Simulation summary

the bcc Mo(110) / Ca-terminated CrB-type CaSi(010) junction (bottom layer named first, 15:6 surface-cell coincidence, residual strain ≤ 0.5%, close-packed rows at 19° to those of the preceding crystal) was studied in r2SCAN (remark: an idealized interface; a layer is distorted or partly rebuilt; a lower structure may exist), where its net Bader charge of the lower Mo normalized to interface area equals -0.8 e/nm² and its Bader net charge per unit area, upper CaSi equals 0.8 e/nm².